freestanding ZrO2 membrane with (011) faces and 8 cation layers, derived from the monoclinic P21/c polymorph, adsorbate density 5 H2O/38 Å² on each face; r2SCAN+rVV10 (remark: not checked against measurements; some molecules are loosely bound and turn easily; sensitive to the arrangement of H; the k-mesh can miss a band edge); mean ionization potential (IP) of the top and bottom surfaces: 5.96 eV; E_vac − E_CBM averaged over both faces: 1.56 eV; theoretical energy gap (counting any surface states): 4.41 eV
substrate-free HfO2 film 8 cation layers thick, cut parallel to the (112) plane of the tetragonal P42/nmc crystal, (a, b, c) = (3.6, 3.6, 5.2) Å for indexing, 2:1 F-for-O exchange on both faces, 1 O replaced per face per 36 Å² cell; one-shot HSE06 on r2SCAN+rVV10 orbitals and geometries (remark: not checked against measurements; it may have no barrier to the lower form; only metastable; the k-mesh can miss a band edge); mean ionization potential (IP) of the top and bottom surfaces: 9.45 eV; E_vac − E_CBM averaged over both faces: 3.29 eV; theoretical energy gap (counting any surface states): 6.15 eV
freestanding Hf0.5Zr0.5O2 membrane with (100) faces and 6 cation layers, derived from the monoclinic P21/c polymorph, Hf/Zr alternating plane by plane, after adsorption of 1 NH3 per side per 27 Å² cell; r2SCAN+rVV10 (remark: the same calculation in HSE06 missed its lab check; sensitive to the arrangement of H; the k-mesh can miss a band edge); average bulk-referenced IP of the two surfaces: 5.82 eV